Computed values

compound & system & method & remark & ⁷¹Ga QCC (C_Q) [MHz] & η (EFG) \\
\hline
underdense amorphous InGaZnO₄ of density 5.24 g/cm³ & Ga atom (with a share of the trapped electrons; neighbours O at 1.84, 2.00 and 2.08 Å; nearest metal Zn at 2.75 Å; 1.44 Å from the defect) at an O vacancy (charge 0; the missing O was bonded to 1 Ga and 2 Zn; nearest metals Ga at 1.4 Å, Zn at 1.6 Å, Zn at 2.4 Å, Zn at 3.2 Å and In at 3.5 Å) & r²SCAN & such values missed their lab check; a learned potential made the glass & -29.5 & 0.69 \\